DFT results

crystal & space group & case & functional & remark & result \\
\hline
Cs2AgInCl6 double perovskite & Fm-3m & (110) surface & DFT-r2SCAN & - & surface energy γ 0.23 J m⁻² \\
AlPtSc₂ & P4/mmm, tetragonal & (103)-oriented surface & DFT-r2SCAN & - & surface energy γ 1.41 J m⁻² \\
WAsO₄ & P1̄, triclinic & - & r²SCAN+rVV10 & - & average volume per atom 14.9 Å3/atom \\
Gd2Zn2O5 & C2/m & - & DFT-r2SCAN & - & density 7.44 g/cm³; formation energy with respect to competing phases 50 meV atom⁻¹; cohesive energy of the solid 5.54 eV atom⁻¹ \\
Mn₂LaGeSi & I4mm, tetragonal & - & DFT-r2SCAN & - & magnetization M 0.00 Bohr magnetons per atom \\
TaO₂F & P3₁21, trigonal & - & derived from r²SCAN and from the RPA on formation and cohesion (on r²SCAN's orbitals) & - & absolute difference between the RPA and DFT formation energies 0.14 eV atom⁻¹ \\
Os₃TaZr₃Si₂ & P6̄2m, hexagonal & - & DFT-r2SCAN & - & magnetization M 0.00 Bohr magnetons per atom \\
SrC₂ & Cmcm, orthorhombic & - & DFT-r2SCAN & - & computed minimum direct band gap 2.72 eV \\
Ag2ScCl7 & P-1 & - & r²SCAN+rVV10 & - & average volume per atom 24.5 Å3/atom \\
Li4Co2(PO4)F5 & Cmc21 & - & r²SCAN+U & - & bulk modulus 66 GPa \\
marcasite FeTe2 & Pnnm & - & DFT-r2SCAN & - & G 80 GPa; Young's modulus E 188 GPa \\
Ga2V3S6 & P-3 & - & r²SCAN+rVV10 & - & average volume per atom 17.0 Å3/atom \\
orthorhombic SnSe & Pnma, orthorhombic & - & vdW-DF3-opt2 & - & computed change in the minimum direct gap per unit volumetric strain 4.40 eV \\
WSr₃P₄ & P2₁/c, monoclinic & - & DFT-r2SCAN & - & computed minimum direct band gap 0.86 eV \\
Mn₄BaCs₂P₄ & I4/mmm, tetragonal & - & r²SCAN+rVV10 & - & magnetization M 0.00 Bohr magnetons per atom \\
NaFe2Cl8 & C2/m & - & the RPA on the spins' coupling (on r²SCAN+U's orbitals) & too small to rank the orders & energy of antiparallel relative to parallel spins in the random phase approximation -2 meV per magnetic atom \\